We ran derived from AMSET without the carriers' screening of phonons (r²SCAN's bands fitted to HSE06's, with spin-orbit coupling), and from the phonons' Boltzmann equation (r²SCAN) on MgZn4Se5 (space group P3m1) and found that its peak figure of merit with electrons at 900 K for the lattice scaled from 300 K is 0.098.
We ran derived from AMSET without the carriers' screening of phonons (r²SCAN's bands fitted to HSE06's, with spin-orbit coupling), and from the phonons' Boltzmann equation (r²SCAN) on HgSiN2 (space group Pna21) and found that its peak figure of merit with electrons at 900 K for the lattice scaled from 300 K is 0.195.
When BiAl2S4 (space group P4/nnc) is calculated with derived from AMSET without the carriers' screening of phonons (r²SCAN's bands fitted to HSE06's, with spin-orbit coupling), and from the phonons' Boltzmann equation (r²SCAN+rVV10), the peak figure of merit with electrons at 900 K for the lattice scaled from 300 K is 0.0496.
We ran derived from AMSET without the carriers' screening of phonons (r²SCAN's bands fitted to HSE06's, with spin-orbit coupling), and from the phonons' Boltzmann equation (r²SCAN+rVV10) on CaMgZnAs2 (space group P3m1) (temperature: 900, bands: hse06, carriers: electrons, doping: 19) and found that its peak figure of merit with electrons at 900 K for the lattice scaled from 300 K is 1.231.
We ran derived from AMSET without the carriers' screening of phonons (r²SCAN's bands fitted to HSE06's, with spin-orbit coupling), and from the phonons' Boltzmann equation (r²SCAN+rVV10) on CsBe4P3 (space group P4/mmm) and found that its peak figure of merit with electrons at 900 K for the lattice scaled from 300 K is 0.329.
When Mg4ZnSe5 (space group R3m) is calculated with derived from AMSET without the carriers' screening of phonons (r²SCAN's bands fitted to HSE06's, with spin-orbit coupling), and from the phonons' Boltzmann equation (r²SCAN+rVV10), the peak figure of merit with electrons at 900 K for the lattice scaled from 300 K is 0.070.
We ran derived from AMSET without the carriers' screening of phonons (r²SCAN's bands fitted to HSE06's, with spin-orbit coupling), and from the phonons' Boltzmann equation (r²SCAN+U) on LuCuO3 (space group Pnma) and found that its peak figure of merit with electrons at 900 K for the lattice scaled from 300 K is 0.383.
When PbCu2O2 (space group C2/c) is calculated with derived from AMSET without the carriers' screening of phonons (r²SCAN's bands fitted to HSE06's, with spin-orbit coupling), and from the phonons' Boltzmann equation (r²SCAN), the peak figure of merit with electrons at 900 K for the lattice scaled from 300 K is 0.3935.
We ran derived from AMSET without the carriers' screening of phonons (r²SCAN's bands fitted to HSE06's, with spin-orbit coupling), and from the phonons' Boltzmann equation (r²SCAN+rVV10) on NaMg4P3 (space group R-3m) and found that its peak figure of merit with electrons at 900 K for the lattice scaled from 300 K is 0.896.
We ran derived from AMSET without the carriers' screening of phonons (r²SCAN's bands fitted to HSE06's, with spin-orbit coupling), and from the phonons' Boltzmann equation (r²SCAN+rVV10) on GaSbS4 (space group P2/m) and found that its peak figure of merit with electrons at 900 K for the lattice scaled from 300 K is 0.35.
We ran derived from AMSET without the carriers' screening of phonons (r²SCAN's bands fitted to HSE06's, with spin-orbit coupling), and from the phonons' Boltzmann equation (r²SCAN) on Zn2TaN3 (space group Cmc21) and found that its peak figure of merit with electrons at 900 K for the lattice scaled from 300 K is 0.0886.
When BaSrZnP2 (space group Cmc21) is calculated with derived from AMSET without the carriers' screening of phonons (r²SCAN's bands fitted to HSE06's, with spin-orbit coupling), and from the phonons' Boltzmann equation (r²SCAN+rVV10), the peak figure of merit with electrons at 900 K for the lattice scaled from 300 K is 0.76.
We ran derived from AMSET without the carriers' screening of phonons (r²SCAN's bands fitted to HSE06's, with spin-orbit coupling), and from the phonons' Boltzmann equation (r²SCAN+U) on Al2MoO6 (space group P42/mnm) and found that its peak figure of merit with electrons at 900 K for the lattice scaled from 300 K is 0.0491.
When ZnInGaO4 (space group R3m) is calculated with derived from AMSET without the carriers' screening of phonons (r²SCAN's bands fitted to HSE06's, with spin-orbit coupling), and from the phonons' Boltzmann equation (r²SCAN), the peak figure of merit with electrons at 900 K for the lattice scaled from 300 K is 0.0361.
When strontium polonide (SrPo) (space group Fm-3m) is calculated with derived from AMSET without the carriers' screening of phonons (r²SCAN's bands fitted to HSE06's, with spin-orbit coupling), and from the phonons' Boltzmann equation (r²SCAN), the peak figure of merit with electrons at 900 K for the lattice scaled from 300 K is 0.571.
We ran derived from AMSET without the carriers' screening of phonons (r²SCAN's bands fitted to HSE06's, with spin-orbit coupling), and from the phonons' Boltzmann equation (r²SCAN) on MgZn2Se3 (space group Cmc21) (temperature: 900, bands: hse06, carriers: electrons, doping: 19) and found that its peak figure of merit with electrons at 900 K for the lattice scaled from 300 K is 0.117.
We ran derived from AMSET without the carriers' screening of phonons (r²SCAN's bands fitted to HSE06's, with spin-orbit coupling), and from the phonons' Boltzmann equation (r²SCAN+rVV10) on zinc-blende cadmium(II) selenide and found that its peak figure of merit with electrons at 900 K for the lattice scaled from 300 K is 0.247.
We ran derived from AMSET without the carriers' screening of phonons (r²SCAN's bands fitted to HSE06's, with spin-orbit coupling), and from the phonons' Boltzmann equation (r²SCAN) on wurtzite-derived Zn2PN3 and found that its peak figure of merit with electrons at 900 K for the lattice scaled from 300 K is 0.0366.
When CdZn4Se5 (space group I-4) (temperature: 300) is calculated with derived from AMSET without the carriers' screening of phonons (r²SCAN's bands fitted to HSE06's, with spin-orbit coupling), and from the phonons' Boltzmann equation (r²SCAN+rVV10), the peak figure of merit with electrons at 900 K for the lattice scaled from 300 K is 0.175.
When La3GaO6 (space group Cmc21) is calculated with derived from AMSET without the carriers' screening of phonons (r²SCAN's bands fitted to HSE06's, with spin-orbit coupling), and from the phonons' Boltzmann equation (r²SCAN), the peak figure of merit with electrons at 900 K for the lattice scaled from 300 K is 0.073.
When ScInSe3 (space group Cmc21) is calculated with derived from AMSET without the carriers' screening of phonons (r²SCAN's bands fitted to HSE06's, with spin-orbit coupling), and from the phonons' Boltzmann equation (r²SCAN+rVV10), the peak figure of merit with electrons at 900 K for the lattice scaled from 300 K is 0.75.
When Zn2WO4 (space group C2/c) is calculated with derived from AMSET without the carriers' screening of phonons (r²SCAN's bands fitted to HSE06's, with spin-orbit coupling), and from the phonons' Boltzmann equation (r²SCAN+U), the peak figure of merit with electrons at 900 K for the lattice scaled from 300 K is 0.421.
When warwickite MgGaO(BO3) is calculated with derived from AMSET without the carriers' screening of phonons (r²SCAN's bands fitted to HSE06's, with spin-orbit coupling), and from the phonons' Boltzmann equation (r²SCAN), the peak figure of merit with electrons at 900 K for the lattice scaled from 300 K is 0.061.
When Cu2InBS4 (space group I-4) is calculated with derived from AMSET without the carriers' screening of phonons (r²SCAN's bands fitted to HSE06's, with spin-orbit coupling), and from the phonons' Boltzmann equation (r²SCAN), the peak figure of merit with electrons at 900 K for the lattice scaled from 300 K is 0.353.